First-principles data

amorphous Al2O3 with 7.2 OH per nm², reaction O-H* + Mo(NtBu)2(NMe2)2 → O-Mo(NtBu)2(NMe2)* + HNMe2 (Mo(NtBu)2(NMe2)2 = bis(tert-butylimido)bis(dimethylamido)molybdenum) at a full inhibitor layer of acetylacetone (enol) (bound by Hacac + OH* → C5H7O2* + H2O; 3.6 per nm²), less one molecule per cell,, 1.11 nm² cell, gas at 10 Pa
functional: transition-state theory on rev-vdW-DF2//r2SCAN+rVV10
remark: not checked against measurements; a lower path may exist; one patch of a glass that a learned potential made; the slab has a lower form; with estimated vibrations
log10(k_rev/s⁻¹) at 250 °C: 9.2
log10 of the reaction probability at 250 °C: -22.9

W (110), bare, reaction Si2Cl6 → Si(SiCl3)Cl2* + Cl* at a full inhibitor layer of (dimethylamino)trimethylsilane (bound by SiMe3(NMe2) → SiC5H14N* + ½ H2; 2.0 per nm²), less one molecule per cell,, 1.48 nm² cell, gas at 10 Pa
functional: transition-state theory on r2SCAN+rVV10
remark: not checked against measurements; an unconfirmed saddle; other bonds change too; with estimated vibrations
log10(k_rev/s⁻¹) at 400 °C: -2.5
log10 of the reaction probability at 400 °C: 0.0

bare TiN(100) slab, reaction RuO4 → RuO3* + O* at a full inhibitor layer of ethanol (bound by EtOH → C2H5O* + ½ H2; 6.7 per nm²), 1.78 nm² cell, gas at 10 Pa
functional: transition-state theory on optB88-vdW//r2SCAN+rVV10
remark: not checked against measurements; a higher saddle may lie on the way; a surface atom is drawn up, over an unknown barrier; from a constrained structure, not a true saddle; with estimated vibrations
log10(k_rev/s⁻¹) at 250 °C: 5.8
log10 of the reaction probability at 250 °C: 0.0

Mo (110), bare, reaction MoCl5 → MoCl4* + Cl* at a full inhibitor layer of butanoic acid (bound by nPrCOOH → C4H7O* + O* + ½ H2; 3.9 per nm²), less one molecule per cell,, 1.54 nm² cell, gas at 10 Pa
functional: transition-state theory on r2SCAN+rVV10
remark: not checked against measurements; other bonds change too; with estimated vibrations
log10(k_rev/s⁻¹) at 400 °C: 8.8
log10 of the reaction probability at 400 °C: 0.0

bare Ru(0001), reaction HfCp(NMe2)3 → C11H22HfN3* + H* (by C-H scission; HfCp(NMe2)3 = (cyclopentadienyl)tris(dimethylamido)hafnium) at a full inhibitor layer of ethanethiol (bound by EtSH → C2H5S* + ½ H2; 6.3 per nm²), less one molecule per cell,, 1.57 nm² cell, gas at 10 Pa
functional: transition-state theory on rev-vdW-DF2//r2SCAN+rVV10
remark: not checked against measurements; an unconfirmed saddle; other bonds change too; the inhibitors move aside, over an unknown barrier; with estimated vibrations
log10(k_rev/s⁻¹) at 250 °C: 6.9

bare Cu(111), reaction C6H13S* → C6H13* + S* at a full inhibitor layer of hexanethiol (bound by HexSH → C6H13S* + ½ H2; 6.1 per nm²), 1.48 nm² cell
functional: transition-state theory on optB88-vdW//r2SCAN+rVV10
remark: r2SCAN+rVV10 missed its lab check on layers' densities and losses; the products may lie far above their lowest places
log10(k_rev/s⁻¹) at 250 °C: 11.9